First-principles data

Task: estimate the r²SCAN-D4//ωB97X-D3(BJ) result for Pt(CH$_{3}$)$_{2}$ + HF → PtH(CH$_{3}$)$_{2}$F (gas phase, oxidative addition) (remark: the same calculation in ωB97M-V missed its lab check on activation energies).
Answer: activation enthalpy at 298 K (from separated reactants, singlet path) 19.0 kJ/mol

Task: estimate the CCSD(T)//ωB97X-D3(BJ) result for the protonolysis reaction Ir(OH)$_{3}$F$_{3}$(g) + H$_{2}$O(g) → Ir(OH)$_{4}$F$_{2}$(g) + HF(g) (remark: the same calculation in ωB97M-V missed its lab check on activation energies; strong spin-orbit coupling is left out; its basis overbinds saddles with such heavy atoms, so the barrier is probably too low).
Answer: activation enthalpy at 298 K (from separated reactants, quartet path) 156.1 kJ/mol

Task: estimate the r²SCAN-D4//ωB97X-D3(BJ) result for the abstraction reaction Nb(CH$_{3}$)$_{3}$Cl$_{2}$ + CH$_{3}$ → Nb(CH$_{3}$)$_{3}$Cl + CH$_{3}$Cl in the gas phase (remark: the same calculation in ωB97M-V missed its lab check on activation energies; the saddle lies below the separated products).
Answer: activation enthalpy at 298 K (from separated reactants, doublet path) 45.6 kJ/mol

Task: estimate the PW6B95-D3(BJ)//ωB97X-D3(BJ) (ωB97X-V for some structures) result for the protonolysis reaction RuO(NH$_{2}$)$_{2}$F$_{2}$(g) + NH$_{3}$(g) → RuO(NH$_{2}$)$_{3}$F(g) + HF(g) (remark: the same calculation in ωB97M-V missed its lab check on activation energies).
Answer: activation enthalpy at 298 K (from separated reactants, singlet path) 28.1 kJ/mol

Task: estimate the CCSD(T)//ωB97X-D3(BJ) result for the gas-phase protolysis PtClF(CO)2 + HF → PtF2(CO)2 + HCl (remark: the same calculation in ωB97M-V missed its lab check on activation energies; its basis overbinds saddles with such heavy atoms, so the barrier is probably too low).
Answer: activation enthalpy at 298 K (from separated reactants, singlet path) 90.3 kJ/mol

Task: estimate the PW6B95-D3(BJ)//ωB97X-D3(BJ) result for the gas-phase abstraction Pt(CH3)3Cp + O → Pt(CH2)(CH3)2Cp + OH (remark: the same calculation in ωB97M-V missed its lab check on activation energies; the saddle lies below the separated products).
Answer: activation enthalpy at 298 K (from separated reactants, triplet path) -12.6 kJ/mol

Task: estimate the r²SCAN-D4//ωB97X-D3(BJ) result for the gas-phase ligand exchange ZrCl4 + GeH4 → ZrHCl3 + GeH3Cl (remark: not checked against measurements; the saddle lies below the separated products).
Answer: activation enthalpy at 298 K (from separated reactants, singlet path) 138.6 kJ/mol

Q: What does PW6B95-D3(BJ)//ωB97X-D3(BJ) give for the gas-phase reaction CoCp2 + SiCl(OSiH3)3 → CoCpCl + Si(OSiH3)3(cyclo[CHCHCHCHCH]) (second reactant: a molecular model of a chloride; surface modeled: silica) (remark: not checked against measurements; part of the path wasn't followed, so the barrier may be higher)?
A: The activation enthalpy at 298 K (from separated reactants, doublet path) is 147.1 kJ/mol.